At the DD-PBE0 on HSE06 geometries level, the nitrogen–nitrogen complex (N_{O}–N_{O}) in α-Al₂O₃ in #167 (charge +1, spin 1/2, about C1 symmetry, nucleus: Al with 5 O at 1.84 to 1.98 Å and 1 N at 2.00 Å, 2.83 Å from the atom with the most spin) shows an e²qQ/h of ²⁷Al of 2.86 MHz and a N↑ − N↓ in the atom's Voronoi cell of 0.031 electrons.